First-principles data

DFT (r2SCAN) gives MgTi in Cmme an EFG V$_{zz}$ (Mg) of -0.89 ×10²¹ V/m², an electric field gradient asymmetry η at the magnesium nucleus of 0.04, an absolute value of eQV_zz/h at the magnesium nucleus of 4.29 MHz, a highest nuclear quadrupole resonance frequency of magnesium of 1.29 MHz, an EFG V$_{zz}$ (Ti) of -0.62 ×10²¹ V/m² and an electric field gradient asymmetry η at the titanium nucleus of 0.19. DFT (r2SCAN) predicts that Ti2CrMnIr2Al2 in P-4m2 has a modulus of rigidity of 130 GPa, a Young's modulus of elasticity of 321 GPa, a Poisson's ratio ν of 0.24, a density of 9.61 g cm⁻³, a bulk modulus −V(∂P/∂V) of 202 GPa and a Ranganathan–Ostoja-Starzewski anisotropy index of 0.13. r²SCAN+rVV10 predicts that Tl$_4$Tb$_3$ErS$_8$ in R-3m has an electron density-of-states effective mass of 2.0 m0, an effective density of states in the conduction band at 300 K of 7.1e+19 cm⁻³, an E$_{CB2}$ − E$_{CB1}$ of 0.00 eV, a hole effective mass of 0.36 m0, a density-of-states mass m$_d$* for holes of 0.40 m0 and an effective DOS N$_v$ (T = 300 K) of 6.3e+18 cm⁻³. DFT (r2SCAN) predicts that Na$_3$B$_{20}$ in Cmmm has an unscreened Drude ħω_p of 3.02 eV, a lowest unscreened intraband plasma energy over electric-field directions of 2.15 eV, a lowest volume plasmon energy E$_p$ of 1.70 eV, a width of the transparency window above the plasmon of 1.51 eV, an absorptance averaged over the solar spectrum in the opaque limit of 70 % and a visible light transmittance of a 10 nm film of 91 %.